DFT results

According to PBEsol on rescaled r2SCAN geometries, cleavage on the (01-11) plane of SiO2 [P3121] (α-quartz structure, with a stepped cut in a cell of 7.31 × 9.83 Å at 110°) (remark: not checked against measurements; the slab may have begun to change phase, so it may depend on the thickness; the clean faces are a reconstruction, which may need heat to form; may depend on the slab's thickness; the indices depend on the axes' setting, which may be turned 180° about c from the usual one) has a relaxed W_sep (two-surface total, lowest-energy r2SCAN geometry found) of 1.996 J/m^2.